First-principles data

At the r²SCAN+rVV10 level, the etch step (*O)3Si(NH2) + HF(g) + HF(g) → (*O)2SiF(NH2) + *OH + HF(g) (HF breaking the Si-O back bond, with a second HF as the proton's relay) on α-cristobalite SiO2(101) surface with 4.9 NH2 groups per nm² (1.63 nm² cell) (remark: this method missed its lab check on barriers; a better way to the gas may need less; a higher saddle may lie on the way; the surface is metastable, as it has a lower form) shows an overall Ea (max. rise from any state to a later one, incl. desorption) of 1.88 eV.